First-principles data

With DFT (r2SCAN), we obtain for La2O2Te in I4/mmm an isotropic average of the lattice thermal conductivity tensor at 300 K of 8.573 W m⁻¹ K⁻¹, a κL perpendicular to c at 300 K of 10.57 W m⁻¹ K⁻¹, a phonon thermal conductivity along the c-axis at 300 K of 4.576 W m⁻¹ K⁻¹ and a κl,avg (300 K, no isotope scattering) of 8.815 W m⁻¹ K⁻¹.